When bilayer Sr2FeO3Br is calculated with r²SCAN+rVV10, the work of separation is 0.32 J/m^2, the shear stiffness K_s is 29.5 GPa/nm and the interlayer distance between facing atomic planes is 2.572 angstrom.
We ran r²SCAN+rVV10 on I4/mmm Ba2SnO4(001) on Pm-3m KMgF3(100) and found that its work of separation is 1.90 J/m^2, its smallest cross-interface atomic separation is 2.02 angstrom and its interfacial dipole shift is -1.25 eV.
When P4/mbm Nb3B2(100) on Pnma PtSi(101) is calculated with r²SCAN+rVV10, the work of separation is 3.76 J/m^2, the smallest cross-interface atomic separation is 2.07 angstrom and the V_CPD is -1.19 eV.
When Cd(0001)/trigonal boria-type B2O3(01−11) is calculated with r²SCAN+rVV10 (remark: this method failed a lab check: a work of adhesion's change between two substrates), the work of separation is 0.25 J/m^2, the work of adhesion W_ad (at most 2γ_metal) is 0.25 J/m^2 and the contact angle (CA) is 117 deg.
When F-43m ZnSe(110) on F-43m GaAs(110) is calculated with r²SCAN+rVV10, the work of separation is 1.34 J/m^2, the min. cross-interface atomic distance is 2.41 angstrom and the potential step due to the interface dipole is -0.02 eV.
When Au(111)/CuAl2-type Ni2B(112) is calculated with r²SCAN+rVV10, the work of separation is 3.14 J/m^2, the contact angle (CA) is 0 deg and the interfacial spacing d is 1.58 angstrom.
When a film of cubic CdS(110) on rhombohedral CuAlO2(01-12) is calculated with r²SCAN+rVV10, the work of separation is 0.81 J/m^2, the smallest cross-interface atomic separation is 2.57 angstrom and the interfacial dipole shift is 0.34 eV.
We ran r²SCAN+rVV10 on a film of bcc V(110) on tetragonal Pr2O2Te(103) (remark: this method failed a lab check: work of separation) and found that its work of separation is 2.07 J/m^2.
We ran r²SCAN+rVV10 on Al(111)/A-type sesquioxide-type La2O3(0001) (remark: this method failed its lab check) and found that its work of separation is 1.04 J/m^2, its work of adhesion W_ad (at most 2γ_metal) is 1.04 J/m^2 and its contact angle (CA) is 89 deg.
When Pbca PdS2(001) on Imma SiB3(110) is calculated with r²SCAN+rVV10, the work of separation is 1.58 J/m^2, the smallest cross-interface atomic separation is 1.88 angstrom and the interfacial dipole shift is 0.43 eV.
We ran r²SCAN+rVV10 on a film of C15 ZrW2(110) on c-BN(110) (remark: this method failed a lab check: work of separation) and found that its work of separation is 2.78 J/m^2.
When a film of fcc Al(100) on orthorhombic YF3(010) is calculated with r²SCAN+rVV10 (remark: this method failed a lab check: work of separation), the work of separation is 0.22 J/m^2.
When Re(0001)/scheelite-type BaWO4(001) is calculated with r²SCAN+rVV10 (remark: this method failed a lab check: a work of adhesion's change between two substrates), the work of separation is 0.87 J/m^2, the work of adhesion W_ad (at most 2γ_metal) is 0.87 J/m^2 and the contact angle (CA) is 137 deg.
We ran r²SCAN+rVV10 on a film of L12 HfIr3(100) on orthorhombic Ba3P4(010) (remark: this method failed a lab check: work of separation) and found that its work of separation is 3.25 J/m^2.
When a film of orthorhombic SrCO3(101) on cubic Lu2O3(100) is calculated with r²SCAN+rVV10, the work of separation is 1.43 J/m^2, the smallest cross-interface atomic separation is 2.22 angstrom and the interfacial dipole shift is -0.01 eV.
We ran r²SCAN+rVV10 on Ba(110)/ZrO2-ended cubic perovskite-type BaZrO3(001) (remark: this method failed a lab check: a work of adhesion's change between two substrates) and found that its work of separation is 1.54 J/m^2, its work of adhesion W_ad (at most 2γ_metal) is 0.80 J/m^2 and its contact angle (CA) is 0 deg.